DFT results

Formula & Space group & Case & Theory & Result \\
\hline
AlB3N3As & Pmm2 & on the lattice of AlB3N3P & r²SCAN+D3(BJ) & mean nearest-neighbour distance 1.535 Å; As-site bond length averaged over the 3 nearest neighbours 1.828 Å \\
TiTaGe2Si2 & F222 & strained +3% in shear between [010] and [001] & r2SCAN & mean nearest-neighbour distance 2.563 Å; shortest Ge nearest-neighbour distance 2.543 Å; maximum distance from Ge to its first-shell neighbors 2.878 Å \\
NiInSn2 & P-6m2 & at the lattice parameters of AuInSn2 & r2SCAN & mean nearest-neighbour distance 2.778 Å; Ni-site bond length averaged over the 8 nearest neighbours 2.744 Å \\
Ti3WSi8 & Amm2 & ε = +2% along [100], all other strain components zero & PBE & mean nearest-neighbour distance 2.523 Å; shortest Ti nearest-neighbour distance 2.589 Å; maximum distance from Ti to its first-shell neighbors 2.820 Å \\